Computed values

Task: estimate the r²SCAN result for Cu2Sb3 (space group R-3c).
Answer: absorption of a small sphere in water (400 to 700 nm) 10 μm²/μm³ and absorption of a small sphere in water (700 to 1350 nm) 1.9 μm²/μm³

Task: estimate the r²SCAN result for Ba2Pt5Ag5 (space group Pmmm).
Answer: absorption of a small sphere in water (400 to 700 nm) 16 μm²/μm³ and absorption of a small sphere in water (700 to 1350 nm) 4.3 μm²/μm³

Q: What does r²SCAN give for CaCu4Ag8 (space group I4/mmm)?
A: The absorption of a small sphere in water (400 to 700 nm) is 32 μm²/μm³ and the absorption of a small sphere in water (700 to 1350 nm) is 1.7 μm²/μm³.

Task: estimate the r²SCAN result for CrAgAu6 (space group P4/mmm).
Answer: absorption of a small sphere in water (400 to 700 nm) 26 μm²/μm³ and absorption of a small sphere in water (700 to 1350 nm) 2.9 μm²/μm³

Q: What does r²SCAN+rVV10 give for Ta3Te2 (space group I4/mmm)?
A: The absorption of a small sphere in water (400 to 700 nm) is 13 μm²/μm³ and the absorption of a small sphere in water (700 to 1350 nm) is 4.9 μm²/μm³.

Task: estimate the r²SCAN result for Sc4AuZnC2 (space group P-6m2).
Answer: absorption of a small sphere in water (400 to 700 nm) 17 μm²/μm³ and absorption of a small sphere in water (700 to 1350 nm) 8.1 μm²/μm³

Task: estimate the r²SCAN result for Zn6Ga12Sn (space group R-3m).
Answer: absorption of a small sphere in water (400 to 700 nm) 5.3 μm²/μm³ and absorption of a small sphere in water (700 to 1350 nm) 1.2 μm²/μm³

Task: estimate the r²SCAN result for NiRh4Zn5 (space group P4/mmm).
Answer: absorption of a small sphere in water (400 to 700 nm) 20 μm²/μm³ and absorption of a small sphere in water (700 to 1350 nm) 6.7 μm²/μm³

Task: estimate the r²SCAN result for Ag4ZnGa7 (space group P-3m1).
Answer: absorption of a small sphere in water (400 to 700 nm) 6.4 μm²/μm³ and absorption of a small sphere in water (700 to 1350 nm) 1.9 μm²/μm³

Q: What does r²SCAN give for In9Ga2Sn (space group P4/mmm)?
A: The absorption of a small sphere in water (400 to 700 nm) is 3.6 μm²/μm³ and the absorption of a small sphere in water (700 to 1350 nm) is 1.1 μm²/μm³.

Task: estimate the r²SCAN result for Mg4InGa15 (space group P4/mmm).
Answer: absorption of a small sphere in water (400 to 700 nm) 3.3 μm²/μm³ and absorption of a small sphere in water (700 to 1350 nm) 0.77 μm²/μm³

Q: What does r²SCAN give for Pd3AuBi (space group P21/m)?
A: The absorption of a small sphere in water (400 to 700 nm) is 18 μm²/μm³ and the absorption of a small sphere in water (700 to 1350 nm) is 4.5 μm²/μm³.